{"formula": "unsupported 8-cation-layer (011) slab cleaved from ferroelectric o-ZrO2 (Pca21)", "case": "polar axis c, in-plane lattice relaxed, with areas as cut, with 1 × (OH⁻ added on the positive face and H⁺ added on the negative face) per 38 Å² cell", "xc": "r²SCAN+rVV10", "remark": "not checked against measurements", "vertical distance from cation layer 1 to cation layer 2, counted from the surface with positive bound charge [Å]": 1.390, "vertical distance from cation layer 2 to cation layer 3, counted from the surface with positive bound charge [Å]": 2.008, "vertical distance from cation layer 3 to cation layer 4, counted from the surface with positive bound charge [Å]": 1.756, "vertical distance from cation layer 4 to cation layer 5, counted from the surface with positive bound charge [Å]": 1.851, "vertical distance from cation layer 5 to cation layer 6, counted from the surface with positive bound charge [Å]": 1.771, "vertical distance from cation layer 6 to cation layer 7, counted from the surface with positive bound charge [Å]": 1.891}
{"formula": "a free-standing (111) film of 5 cation layers cut from monoclinic (P21/c) Hf0.5Zr0.5O2", "case": "Hf and Zr in alternate planes, with 2 × (O replaced by NH) on each face per 49 Å² cell", "xc": "r²SCAN+rVV10", "remark": "not checked against measurements", "distance between cation planes 1 and 2, counting inward from the surface (average of top and bottom faces) [Å]": 2.784, "distance between cation planes 2 and 3, counting inward from the surface (average of top and bottom faces) [Å]": 2.825}
{"formula": "a free-standing (100) film of 8 cation layers cut from tetragonal (P42/nmc) HfO2", "case": "indexed on a 3.6 × 3.6 × 5.2 Å cell, with 1 NH3 taken up on each face per 37 Å² cell", "xc": "r²SCAN+rVV10", "remark": "not checked against measurements; it may have no barrier to the lower form; only metastable", "distance between cation planes 1 and 2, counting inward from the surface (average of top and bottom faces) [Å]": 1.407, "distance between cation planes 2 and 3, counting inward from the surface (average of top and bottom faces) [Å]": 2.073, "distance between cation planes 3 and 4, counting inward from the surface (average of top and bottom faces) [Å]": 1.601, "distance between cation planes 4 and 5, counting inward from the surface (average of top and bottom faces) [Å]": 1.969}